Formula & Symmetry & System & Method & Electron-phonon resistivity at 77 K in the Ziman approximation [μΩ·cm] \\
\hline
TaMo$_3$ & Imma, #74 & spin-orbit: if heavy & the Boltzmann equation for a metal (r²SCAN, scaled by Ziman's formula, with PBEsol's spin-orbit correction) & 0.64 \\
PdPtAl$_4$ & P4/mmm, #123 & spin-orbit: if heavy & the Boltzmann equation for a metal (r²SCAN, scaled by Ziman's formula, with PBEsol's spin-orbit correction) & 1.23 \\
ReTcB$_4$ & Pmm2, #25 & - & the Boltzmann equation for a metal (r²SCAN, scaled by Ziman's formula, with PBEsol's spin-orbit correction) & 2.22 \\
Li$_5$Pd$_4$Pt & P4/m, #83 & - & the Boltzmann equation for a metal (r²SCAN, scaled by Ziman's formula, with PBEsol's spin-orbit correction) & 0.98 \\
Mg$_2$HfB$_6$ & P6/mmm, #191 & spin-orbit: if heavy & the Boltzmann equation for a metal (r²SCAN, scaled by Ziman's formula, with PBEsol's spin-orbit correction) & 0.40 \\
Ta$_3$Tc & P4/mmm, #123 & spin-orbit: if heavy & the Boltzmann equation for a metal (r²SCAN, scaled by Ziman's formula, with PBEsol's spin-orbit correction) & 1.24 \\
Ta$_2$W$_2$Mo$_2$C$_3$N$_3$ & Imm2, #44 & spin-orbit: if heavy & the Boltzmann equation for a metal (r²SCAN, scaled by Ziman's formula, with PBEsol's spin-orbit correction) & 0.82 \\
Zr$_6$Bi$_2$P & P$\bar{6}$2m, #189 & - & the Boltzmann equation for a metal (r²SCAN, scaled by Ziman's formula, with PBEsol's spin-orbit correction) & 24.71 \\